formula; space group; theory; remark; energy of mixing ΔE_mix (reference states: InBi2 and InSb2, both in space group P6/mmm) [meV per atom]
In2Bi3Sb; P-6m2; LDA; doubtful: it includes the strain energy of another functional's geometry; 3.787
In2BiSb3; P-6m2; PBEsol; doubtful: the cell and its end members may not have kept one structure; 3.169